Computed values

1. cuprite-type silver oxide (space group Pn-3m): r²SCAN elastic modulus C11 83.50 GPa, elastic modulus C12 82.81 GPa, elastic modulus C44 -1.58 GPa
2. AgHgN (space group P-6m2): GGA-PBEsol (remark: doubtful: the cell is unstable against strain in DFT) elastic modulus C11 84.81 GPa, elastic modulus C12 101.4 GPa, elastic modulus C13 51.51 GPa, elastic modulus C33 240.9 GPa, elastic modulus C44 10.48 GPa
3. Pb2InAsO6 (space group P4/mmm): MACE-MPA-0 (machine-learned potential) elastic modulus C11 210.4 GPa, elastic modulus C12 97.00 GPa, elastic modulus C13 76.16 GPa, elastic modulus C33 197.1 GPa, elastic modulus C44 -41.21 GPa
4. titanium dioxide (space group P42/nmc): LDA (remark: doubtful: the cell is unstable against strain in DFT) elastic modulus C11 350.7 GPa, elastic modulus C12 328.1 GPa, elastic modulus C13 79.80 GPa, elastic modulus C33 257.3 GPa, elastic modulus C44 -135.5 GPa
5. AgSb3 (space group Pm-3m): PET-OMat-S (machine-learned potential) elastic modulus C11 62.41 GPa, elastic modulus C12 57.98 GPa, elastic modulus C44 -2.08 GPa
6. hafnium germanate (space group P-4m2): MACE-MPA-0 (machine-learned potential) elastic modulus C11 271.6 GPa, elastic modulus C12 268.9 GPa, elastic modulus C13 64.08 GPa, elastic modulus C33 162.6 GPa, elastic modulus C44 -293.5 GPa
7. aluminum niobate (space group P-4m2): MACE-MPA-0 (machine-learned potential) (remark: doubtful: the cell is unstable against strain in DFT) elastic modulus C11 332.0 GPa, elastic modulus C12 256.9 GPa, elastic modulus C13 78.19 GPa, elastic modulus C33 265.1 GPa, elastic modulus C44 -424.8 GPa
8. Au2CuSn (space group P-6m2): PET-OMat-S (machine-learned potential) (remark: doubtful: it relaxed to a cell whose proportions differ from the given one's by over 8%) elastic modulus C11 75.27 GPa, elastic modulus C12 80.54 GPa, elastic modulus C13 80.07 GPa, elastic modulus C33 102.3 GPa, elastic modulus C44 34.31 GPa
9. NbRu2Pt (space group Fm-3m): PET-MAD-S 1.6 (machine-learned potential) (remark: doubtful: the cell is unstable against strain in DFT) elastic modulus C11 203.6 GPa, elastic modulus C12 265.3 GPa, elastic modulus C44 131.6 GPa
10. CuBiO2 (space group R-3m): MACE-MPA-0 (machine-learned potential) elastic modulus C11 89.19 GPa, elastic modulus C12 202.8 GPa, elastic modulus C13 76.52 GPa, elastic modulus C33 76.65 GPa, elastic modulus C44 -69.95 GPa
11. Rb5AuSe3 (space group P-62m): GGA-PBE elastic modulus C11 21.94 GPa, elastic modulus C12 18.03 GPa, elastic modulus C13 0.63 GPa, elastic modulus C33 21.20 GPa, elastic modulus C44 -2.09 GPa
12. Zn2AsI (space group P3m1): PET-OMat-S (machine-learned potential) elastic modulus C11 70.60 GPa, elastic modulus C12 38.45 GPa, elastic modulus C13 23.78 GPa, elastic modulus C33 90.08 GPa, elastic modulus C44 2.23 GPa